Computed values

(100) germanium with a 2×1 dimer reconstruction and every dimer atom singly I-terminated, etch step (*Ge)2(*GeI)GeI + HCl(g) → (*Ge)2GeICl + *GeHI (HCl breaking the Ge-Ge dimer bond), computational cell spanning 1.28 nm² in the surface plane
functional: rev-vdW-DF2//r2SCAN+rVV10
remark: not checked against measurements
E_ads = E(surface + reactant) − E(surface) − E(reactant): -0.18 eV
ΔE (separated reactants → product): 0.90 eV

α-quartz SiO2(10-10) terminated by vicinal silanols at 7.6 per nm², reaction O-H* + SiH3(NiPr2) → O-SiH3* + HNiPr2 (first ligand exchange), cell cross-section 1.31 nm² parallel to the surface
functional: rev-vdW-DF2//r2SCAN+rVV10
remark: not checked against measurements
adsorption energy before reaction, E(adsorbed) − E(separated): -0.66 eV
energy of reaction between isolated reactants and isolated products: -0.59 eV
energy change from separated reactants to products still adsorbed on the surface: -0.88 eV
E_des of the gaseous product: 0.29 eV